DFT-PBE gives monoclinic AlGaN2 (space group Cm) a mean distance from Al to its 4 nearest neighbours of 1.912 Å.
vdW-DF-cx predicts that the orthorhombic SnGeO4(100) surface (space group Cmmm) (6.5 Å film) (remark: doubtful: it includes the strain energy of another functional's geometry) has a surface energy of 1.1 J/m².
PBE+D3(BJ) predicts that hexagonal FeNbSe4 (space group P-6m2) has a lattice constant a of 3.365 Å and a lattice constant c of 12.00 Å.
DFT-HSE06 predicts that a neutral missing S atom (next to 3 Zr) in trigonal ZrTiS4 (space group P-3m1) (24-atom cell) (remark: doubtful: the moment doesn't fit the electron count, so bands are partly filled on this k-mesh) has a calculated gap between filled and empty levels of 0.000 eV, a net spin moment of the cell of 1.498 μB and a largest spin moment on one atom of 0.177 μB.
MACE-MPA-0 (machine-learned potential) predicts that tetragonal Lu2Si4TaNbO16 (space group P-4m2) has a bulk modulus of 203 GPa.
PBE+D3 gives cubic Ge3N4 (space group I-43d) a calculated widest gap near the Fermi level of 1.576 eV and a calculated gap between filled and empty levels of 1.576 eV.
DFT-PBEsol gives the trigonal TaWMoP3(11-20) surface (space group P3m1) (6.5 Å film) a mean distance to the nearest neighbour of 2.405 Å, a distance between the film's outermost nuclei of 5.154 Å and a shortest distance between two atoms of 2.347 Å.
PBE+D3(BJ) gives trigonal ReSSe (space group P-3m1) a density of states within about 0.2 eV of the Fermi level of 0.565 states/eV per atom.
DFT-PBEsol gives the (10-10) surface of hcp Ru (space group P63/mmc) (14.0 Å film) a surface energy of 3.4 J/m².
SevenNet-l3i5 (machine-learned potential) gives an O-on-F substitution in cubic CaF2 (space group Fm-3m) (1 in 16) a substitution energy of 4.4 eV.
DFT (LDA) gives a Si-on-As substitution (site 1 of 2) in trigonal B3As2Sb (space group P3m1) (1 in 8) a calculated widest gap near the Fermi level of 0.608 eV and a calculated gap between filled and empty levels of 0.000 eV.
DFT (LDA) predicts that a neutral missing Si atom (next to 4 Co) in orthorhombic Co3NiSi8 (space group Pmmm) (24-atom cell) has a density of states within about 0.4 eV of the Fermi level of 0.354 states/eV per atom.
DFT (LDA) gives a neutral O interstitial in ZnSnN2 (space group P-6m2) (32-atom cell, from the pure elements) (remark: doubtful: it includes the strain energy of another functional's geometry) a formation energy of -1.4 eV.
DFT-PBEsol predicts that kesterite-type Cu2ZnSnS4 has a calculated widest gap near the Fermi level of 0.219 eV and a calculated gap between filled and empty levels of 0.128 eV.
In the lab, unstrained WSe2 (P63/mmc) shows a band gap of 1.2 eV (indirect). DFT-HSE06 gives 2H-WSe2 (under -0.5% of biaxial strain in the (0001) plane) a calculated widest gap near the Fermi level of 1.328 eV and a calculated gap between filled and empty levels of 1.328 eV.
DFT-r2SCAN predicts that the monoclinic HfZrO4(010) surface (space group Pc) (5.2 Å film) has a calculated smallest direct gap of 4.423 eV.